Stillinger-Weber (force field) run on ordered ZnTe0.75Se0.25 in P-43m, #215 finished: bulk elastic modulus = 64 GPa
GGA-PBEsol run on GaPS2TeSe in P1, #1 finished: bulk elastic modulus = 22 GPa
GGA-PBEsol run on Ti3C2N in I4/mmm, #139 finished: bulk elastic modulus = 281 GPa
HSE run on SnIrSc in F-43m, #216 finished: bulk elastic modulus = 129 GPa
GGA-PBEsol run on Zn2Cu2LaBa in P-3m1, #164 finished: bulk elastic modulus = 49 GPa
PET-OMat-S (machine-learned potential) run on La2ZnCd3 in P-6m2 finished: bulk elastic modulus = 45 GPa
EAM (force field) run on AuW5 in Cmmm, #65 finished: bulk elastic modulus = 267 GPa
GGA-PBEsol run on NbTaLi2O6 in P1, #1 finished: bulk elastic modulus = 75 GPa
r²SCAN run on chalcopyrite GaCuSe2 in I-42d, #122, at 1 GPa finished: bulk elastic modulus = 75 GPa [experiment: GaCuSe2 (chalcopyrite, I-42d) at ambient pressure: bulk modulus = 71 GPa]
GGA-PBEsol run on MgCs2I4 in I4/mmm, #139 finished: bulk elastic modulus = 13 GPa
PET-MAD-S 1.6 (machine-learned potential) run on Cu2GeSTeSe in P21, #4 finished: bulk elastic modulus = 63 GPa
GGA-PBEsol run on Ga2Al2Sb3As in Pmm2 finished: bulk elastic modulus = 56 GPa
r²SCAN run on La6Cd3In in Pmm2 finished: bulk elastic modulus = 41 GPa
GGA-PBEsol run on ZnIr2Y in R3m, #160 finished: bulk elastic modulus = 127 GPa
MACE-MPA-0 (machine-learned potential) run on TiSr2GeO6 in Fm-3m, #225 finished: bulk elastic modulus = 168 GPa
PET-OMAD-S (machine-learned potential) run on Ga3NSbAs in Cc, #9 finished: bulk elastic modulus = 76 GPa
LDA run on GeHgSe2 in R3m, #160 finished: bulk elastic modulus = 31 GPa
GGA-PBEsol run on SnAlAgS4 in I-4, #82 finished: bulk elastic modulus = 34 GPa
GGA-PBEsol run on AlWTa2 in P4/mmm, #123 finished: bulk elastic modulus = 207 GPa
GGA-PBEsol run on CdNa2Br4 in Cmmm, #65 finished: bulk elastic modulus = 15 GPa
GGA-PBEsol run on BeZn4STe4 in I-4 finished: bulk elastic modulus = 57 GPa
GGA-PBEsol run on CdI2Cl in C2, #5 finished: bulk elastic modulus = 5 GPa
GFN1-xTB (tight binding) run on ordered Sn0.2Si0.3Ge0.5 in R3m, #160 finished: bulk elastic modulus = 68 GPa
PET-OMat-S (machine-learned potential) run on Al2GaFe3 in P4/mmm, #123 finished: bulk elastic modulus = 166 GPa